DFT results

The reaction Si-C + HBr → Si-Br + H-C of one molecule with one Si-C bond in amorphous silicon oxycarbide with 9% C and no H (modelled as Si42C10O64) (at one 1.89 Å bond picked as typical, with the attacked Si bonded to 2 O and 2 C, and the leaving C to 4 Si at angles of 82°, 112° and 120° to the bond, before the molecule comes) was studied in r²SCAN+rVV10 (remark: the glass is a bond-switching model), where its Bader charge on Si at the site of attack equals 3.03 e and its leaving C Bader charge equals -2.74 e. Within r²SCAN molecular dynamics, one impact of a neutral 50 eV Ar atom on β-Si$_3$N$_4$(0001) with 6.0 NH$_2$ and 6.0 NH per nm² after 6.0 NH$_2$ per nm² were exchanged for Cl (incident along the normal, on a line that passes 0.08 Å from H 0.7 Å above the top and 0.49 Å from N 0.1 Å below the top, slab at 0 K, depths below the host's highest atom, negative above it) (remark: one trajectory, not a mean) is found to have a projectile depth at 27.2 fs of -0.84 Å, a projectile depth at 27.7 fs of -0.79 Å, a projectile depth at 59.5 fs of 0.95 Å, a projectile depth at 132.9 fs of -0.12 Å, a projectile depth at 194.6 fs of -2.38 Å and a projectile depth at 236 fs of -4.23 Å. diffusion of the pair of substitutional Sb and a vacancy on Si sites along the Σ3 (111)[1-10] symmetric tilt grain boundary in fluorite NiSi2 was studied in RPBE (remark: not checked against measurements), where its activation energy for migration along [1-10] equals 1.82 eV, its activation energy for migration along [11-2] equals 1.82 eV, its lowest activation energy for migration along the boundary minus that in the bulk equals 0.46 eV and its migration barrier in the easiest direction minus the bulk's, plus the segregation energy equals 0.04 eV. Within DFT (r2SCAN), an As dangling bond (backed by two Ga and one In) with added OH near the interface of Al2O3 on In0.5Ga0.5As(110) (0.6 Å into the In0.5Ga0.5As from interface 1, the upper (110) face of In0.5Ga0.5As against Al2O3) (remark: one site in one model; the defect moves or rebonds away from this site; the site was built around H, so may be tight; a lower structure may be missing; the passivant doesn't stay bonded at the defect; its depth differs with its charge; not checked against measurements) is found to have a dissociation energy into the defect plus a free OH radical (positive if bound), charge -1 conserved of 3.44 eV, an E$_{bind}$ (> 0 for bound) with respect to free OH•, E$_F$ at VBM(In$_{0.5}$Ga$_{0.5}$As) of 3.51 eV, an E$_b$ relative to an isolated OH radical (positive if bound), E$_F$ at midgap of In$_{0.5}$Ga$_{0.5}$As of 3.60 eV and an E$_b$(OH) relative to the isolated OH radical, E$_b$ > 0 if bound, E$_F$ = E$_C$ of In$_{0.5}$Ga$_{0.5}$As of 3.70 eV. a single Si adatom on bare InAs(110) was studied in transition-state theory on r²SCAN+rVV10 (remark: this method missed its lab check on barriers; a lower site may have been missed; the adatom is metastable, as it's lower once it enters or rearranges the surface), where its single-path hopping rate in the most favourable direction at 25 °C equals 260 s⁻¹, its single-path hopping rate in the most favourable direction at 100 °C equals 32000 s⁻¹, its single-path hopping rate in the most favourable direction at 250 °C equals 7.5e+06 s⁻¹ and its single-path hopping rate in the most favourable direction at 400 °C equals 1.5e+08 s⁻¹. Ir(CH$_2$CHCH$_2$)(CO)$_3$* → Ir(CH$_2$CCH$_2$)(CO)$_3$* + H* on Ir(211) precovered with 7.7 NH/nm² (1.82 nm² cell) was studied in rev-vdW-DF2 (remark: the barrier may be far too high, as the path may not begin at the reactant's lowest pose), where its transition-state C–H bond length for the bond being broken equals 1.51 Å, its magnitude of the TS imaginary frequency with the slab atoms held fixed equals 674 cm^-1, its Bader charge on the adsorbate in the transition state (net) equals -0.71 e and its ΔZPE‡ (forward) equals -0.13 eV. Within r²SCAN+rVV10, the reaction O-Cu(acac)* + H2 → O-CuH* + Hacac (co-reactant's ligand exchange; following O-H* + Cu(acac)2 → O-Cu(acac)* + Hacac; the grafted Cu is bonded to one O of the surface) on SiO$_2$(101) surface (α-cristobalite) bearing 4.9 OH/nm² as single silanols (1.63 nm² cell) is found to have a difference in zero-point energy between the transition state and the adsorbed state of 0.07 eV, a ZPE correction to the apparent activation barrier, measured from the separated reactants of 0.13 eV, a zero-point vibrational energy (ZPVE) correction to the adsorption energy of the reactant before it reacts of 0.06 eV and a ZPE correction to the reaction energy, separated reactants → separated products of 0.15 eV. Within DFT (r2SCAN), a Zn atom (bonded to 4 O; 2.45 Å from the defect) at interstitial H (charge -1; as a hydroxyl; nearest metals Zn at 2.4 Å, Ga at 2.4 Å, Zn at 2.4 Å, Zn at 2.6 Å and Ga at 3.2 Å) in amorphous Ga-Zn oxide (Ga:Zn = 1:1) (remark: not checked against measurements; a learned potential made the glass; metals trap two of the electrons; includes a lasting rearrangement of the glass; without the cell's charged background, about 0.2 eV higher per unit of positive charge; with the core hole its sign may differ) is found to have a Zn 1s XPS binding energy shift (initial-state approximation) referenced to the mean of all Zn sites in the defect-free film of 0.28 eV and a Zn 1s binding energy shift without final-state effects, relative to the same atom in the absence of the defect of 0.26 eV.